ZnBe2O3 in Imm2 / r²SCAN / formation energy from the elements -2.47 eV atom⁻¹
RbCuMg3Te4 in Pm / HSEsol / εs 6.9